| compound | space group | system | method | remark | result |
|---|---|---|---|---|---|
| wurtzite GaN | - | pair made of gallium-site aluminum and gallium-site calcium, charge 0, spin 1/2, about C1 symmetry, nucleus: Ga with 4 N at 1.92 to 1.96 Å, 1.96 Å from the atom with the most spin | DD-PBE0 on HSE06 geometries | - | C$_Q$(⁶⁹Ga) 20.5 MHz; atomic spin population (Voronoi partitioning) -0.007 electrons |
| β-Ga$_2$O$_3$ | C2/m | pair made of gallium-site beryllium and gallium-site lithium, charge 0, spin 1/2, on the Ga site with 4 O at a mean 1.84 Å and the Ga site with 4 O at a mean 1.84 Å, about C1 symmetry, nucleus: Ga with 4 O at 1.82 to 1.86 Å, 3.14 Å from the atom with the most spin | DD-PBE0 on HSE06 geometries | - | C$_Q$(⁶⁹Ga) 19.0 MHz; atomic spin population (Voronoi partitioning) -0.004 electrons |
| InGaZnO4 | P2/m | Al on Zn's site next to Li on Zn's site, Ga and Zn ordered in rows, charge +1, spin 1/2, about C1 symmetry, nucleus: Ga with 5 O at 1.87 to 2.12 Å, 1.92 Å from the atom with the most spin | PBEsol on HSE06 geometries | the sign means little, as η is near 1 | C$_Q$(⁶⁹Ga) 6.24 MHz |